* In<sub>2</sub>O<sub>3</sub>:I (Ia-3, 4.17% of O sites, [I] = 1.9×10²¹ cm⁻³), periodic dopants in the neutral charge state, lattice vectors of the r2SCAN-relaxed undoped host, spin-orbit effects omitted: LAK on r2SCAN geometries (remark: not checked against measurements) free electrons per dopant 1